When the gas-phase dissociative ionization e⁻ + SnMe3(O2CH) → SnMe3 + O2CH⁺ (rearranged) + 2 e⁻ is calculated with ωB97M-V//ωB97X-D3(BJ) (remark: not checked against measurements), the thermochemical threshold energy at 0 K is 11.77 eV. When the gas-phase dissociative electron attachment e⁻ + TaOBr2 → TaOBr + Br⁻ is calculated with B2GP-PLYP-D3(BJ)//ωB97X-D3(BJ) (remark: not checked against measurements; a ground state's spin is unsure), the thermochemical threshold energy at 0 K is 1.43 eV. When the gas-phase dissociative electron attachment e⁻ + ReO3(OMe) → ReO2(OMe) + O⁻ is calculated with B2GP-PLYP-D3(BJ)//ωB97X-D3(BJ) (remark: not checked against measurements), the thermochemical threshold energy at 0 K is 4.69 eV. We ran CCSD(T)//ωB97X-D3(BJ) on gas-phase negative ion formation via e⁻ + TaF(NH2) → Ta(NH2) + F⁻ (remark: not checked against measurements; a ground state's spin is unsure) and found that its thermochemical threshold energy at 0 K is 3.18 eV. We ran CCSD(T)//ωB97X-D3(BJ) on the gas-phase dissociative ionization e⁻ + SnCl3Br → SnCl2Br⁺ + Cl + 2 e⁻ (remark: not checked against measurements) and found that its thermochemical threshold energy at 0 K is 12.05 eV. We ran r2SCAN-D4//ωB97X-D3(BJ) on the gas-phase EI fragmentation pathway TiF3Cl + e⁻ → TiF2Cl + F⁺ + 2e⁻ (remark: not checked against measurements) and found that its thermochemical threshold energy at 0 K is 23.43 eV. When the gas-phase dissociative electron attachment e⁻ + InEt2 → InEt⁻ + C2H5 is calculated with B2GP-PLYP-D3(BJ)//ωB97X-D3(BJ) (remark: not checked against measurements), the thermochemical threshold energy at 0 K is 0.67 eV. We ran PBE0-D3(BJ)//ωB97X-D3(BJ) on the I⁻ + CHFI⁺ ion-pair channel of gas-phase CHFI2 under electron impact (remark: not checked against measurements) and found that its thermochemical threshold energy at 0 K is 7.25 eV.